Computed values

## Al8 Mo1 Sc3 in R3m, rhombohedral
r²SCAN results
number of electrons in occupied 3d states per Sc atom: 1.9
band center ε_3d − E_F of occupied Sc states: -1.70 eV
number of electrons in occupied 4d states per Mo atom: 5.5
band center ε_4d − E_F of occupied Mo states: -1.78 eV
number of electrons in occupied 3p states per Al atom: 2.3
band center ε_3p − E_F of occupied Al states: -3.86 eV

## La3 Mg1 O1 in Pmmm, orthorhombic
r2SCAN+rVV10 results
mean atoms-in-molecules (AIM) charge on La: 0.73 e
mean atoms-in-molecules (AIM) charge on Mg: -0.73 e
mean atoms-in-molecules (AIM) charge on O: -1.45 e

## CsNaZnI4 in P21/m
r2SCAN+rVV10 results
V_zz at the Cs nucleus: -3.21 ×10²¹ V/m²
EFG asymmetry parameter η at the Cs site: 0.64
absolute value of eQV_zz/h at the cesium nucleus: 0.266 MHz
highest zero-field quadrupole resonance frequency of the Cs nuclei: 0.055 MHz
V_zz at the Na nucleus: -0.60 ×10²¹ V/m²
EFG asymmetry parameter η at the Na site: 0.24

## Au3 Te4 Ti1 in P-43m, cubic
r2SCAN+rVV10 results
ΔH_f: -0.3 eV per atom

## Ru2 Si2 Sr1 Y1 in P4mm, tetragonal, Mössbauer signal from 99Ru nuclei
r²SCAN results
δ_IS (Ru, rel. to Ru metal): -0.29 mm/s
nuclear quadrupole coupling constant of ruthenium: 0.65 mm/s
V_zz at the Ru nucleus: 8.34 ×10²¹ V/m²
EFG asymmetry parameter η at the Ru site: 0.20

## NaIn(TeO3)2 in Pbca
r2SCAN + SOC results
r2SCAN band gap with spin-orbit coupling: 3.51 eV

## Ag1 In1 Se2 in Pna21, orthorhombic
r2SCAN+rVV10 results
ΔH_f: -0.5 eV per atom
expt.: Ag1 In1 Se2 (I-42d): formation enthalpy -241.8 kJ/mol

## YMgSn2 in I-42m
r²SCAN results
unscreened Drude ħω_p: 2.38 eV
smallest eigenvalue of the unscreened plasma frequency tensor: 2.04 eV
lowest volume plasmon energy E_p: 13.69 eV
solar absorptivity of the opaque material: 41 %
visible light transmission (VLT) through a 10 nm film: 15 %
energy width ΔE of the hyperbolic window: 0.00 eV